Calculated properties

crystal	system	method	HOMO energy at 0.6 Å [eV]	HOMO energy at 0.7 Å [eV]	HOMO energy at 0.8 Å [eV]	HOMO energy at 0.9 Å [eV]	HOMO energy at 1 Å [eV]	HOMO energy at 1.1 Å [eV]
V–Se pair (neutral atoms, isolated)	energetically lowest electronic state obtained	scalar-relativistic r2SCAN	-3.72	-3.50	-3.36	-3.44	-3.62	-3.89